compound & space group & case & theory & remark & result \\
\hline
tetragonal GaSb (gallium antimonide) & I$\bar{4}$m2, No. 119 & -0.75% [110] uniaxial strain & PET-MAD-S 1.6 (machine-learned potential) & - & lowest ω$_{opt}$(Γ) (< 0 if imaginary) 74.56 1/cm \\
cubic Cs$_{2}$SiF$_{6}$ (caesium hexafluorosilicate) & Fm$\bar{3}$m, No. 225 & - & GGA-PBEsol & - & lowest ω$_{opt}$(Γ) (< 0 if imaginary) 62.71 1/cm \\
trigonal ScGaN$_{2}$ & P3m1, No. 156 & at the lattice parameters of GaAlN$_{2}$ & GGA-PBE & - & lowest ω$_{opt}$(Γ) (< 0 if imaginary) 116.7 1/cm; orientationally averaged electronic relative permittivity ε$_{r}$,∞ 6.292; long-wavelength index of refraction (isotropic average) 2.508; linear birefringence (e-ray index minus o-ray index) -0.025 \\
tetragonal MoW$_{3}$O$_{12}$ & P4, No. 75 & -3% (100) biaxial strain & PET-OMat-S (machine-learned potential) & - & lowest ω$_{opt}$(Γ) (< 0 if imaginary) -160.7 1/cm \\
hcp Ag & P63/mmc & +0.75% biaxial strain in the (0001) plane & SCC-DFTB (tight binding) & - & lowest ω$_{opt}$(Γ) (< 0 if imaginary) 40.30 1/cm \\
orthorhombic WVC$_{2}$ & Pmm2, No. 25 & - & MACE-MPA-0 (machine-learned potential) & - & lowest ω$_{opt}$(Γ) (< 0 if imaginary) 175.1 1/cm \\
monoclinic NiPdSi$_{2}$ & P2$_{1}$/m, No. 11 & - & PET-OMat-S (machine-learned potential) & - & lowest ω$_{opt}$(Γ) (< 0 if imaginary) 96.12 1/cm \\
trigonal SnSi$_{2}$Ge$_{3}$ & P3m1, No. 156 & +1% [0001] uniaxial strain & GFN1-xTB (tight binding) & - & lowest ω$_{opt}$(Γ) (< 0 if imaginary) 39.38 1/cm \\
orthorhombic Hf$_{3}$ZrSi$_{2}$Ge$_{2}$ & Pmm2, No. 25 & - & PET-OMat-S (machine-learned potential) & - & lowest ω$_{opt}$(Γ) (< 0 if imaginary) -51.43 1/cm \\
cubic InCuAuLi & F$\bar{4}$3m, No. 216 & - & PET-OMat-S (machine-learned potential) & - & lowest ω$_{opt}$(Γ) (< 0 if imaginary) 89.34 1/cm \\
ZrCrN2 & P-6m2 & - & GGA-PBE & - & lowest ω$_{opt}$(Γ) (< 0 if imaginary) -125.7 1/cm \\
ZnCdTe2 & P-4m2 & - & bond-order (force field) & - & lowest ω$_{opt}$(Γ) (< 0 if imaginary) 89.46 1/cm \\
YCu2InO4 & C2/m & - & MACE-MPA-0 (machine-learned potential) & - & lowest ω$_{opt}$(Γ) (< 0 if imaginary) 83.11 1/cm \\
hexagonal MoWS$_{4}$ & P$\bar{6}$m2, No. 187 & -2% [11$\bar{2}$0] uniaxial strain & GFN1-xTB (tight binding) & doubtful: it relaxed to a cell whose proportions differ from the given one's by over 8% & lowest ω$_{opt}$(Γ) (< 0 if imaginary) 22.05 1/cm \\
orthorhombic Na$_{3}$SbAs$_{2}$I$_{2}$ & Fmm2, No. 42 & - & PET-OMAD-S (machine-learned potential) & doubtful: it relaxed to a cell whose proportions differ from the given one's by over 8% & lowest ω$_{opt}$(Γ) (< 0 if imaginary) -62.67 1/cm \\
AcH2 & Fm-3m & -1.5% uniaxial strain along [111] & GGA-PBEsol & - & lowest ω$_{opt}$(Γ) (< 0 if imaginary) 818.5 1/cm \\
BSb (boron antimonide) & - & 2D form & r2SCAN meta-GGA & doubtful & lowest ω$_{opt}$(Γ) (< 0 if imaginary) 83.11 1/cm \\
hexagonal Be (beryllium) & P6$_{3}$/mmc, No. 194 & +1.6% equibiaxial strain in (0001), other strain components zero & PET-OMAD-S (machine-learned potential) & - & lowest ω$_{opt}$(Γ) (< 0 if imaginary) 461.8 1/cm \\
Cd2SeTe & P-4m2 & - & GGA-PBE & - & lowest ω$_{opt}$(Γ) (< 0 if imaginary) 36.97 1/cm \\
AuCu2 & Fd-3m & on the lattice of MgCu2 & PET-OMat-S (machine-learned potential) & - & lowest ω$_{opt}$(Γ) (< 0 if imaginary) 31.14 1/cm \\
rock-salt hafnium monocarbide & - & uniaxially strained by +2% along [001], zero transverse strain & GGA-PBEsol & - & lowest ω$_{opt}$(Γ) (< 0 if imaginary) 401.5 1/cm \\
cubic Ni$_{3}$Cu & Pm$\bar{3}$m, No. 221 & under an applied pressure of 2 GPa & GGA-PBEsol & - & lowest ω$_{opt}$(Γ) (< 0 if imaginary) 210.2 1/cm \\
2H-CuInO2 & P63/mmc & +3% uniaxial strain along [0001] & PET-OMAD-S (machine-learned potential) & - & lowest ω$_{opt}$(Γ) (< 0 if imaginary) 38.76 1/cm \\
monoclinic Ti$_{3}$Se$_{2}$O$_{4}$ & C2, No. 5 & - & MACE-MPA-0 (machine-learned potential) & - & lowest ω$_{opt}$(Γ) (< 0 if imaginary) -27.46 1/cm \\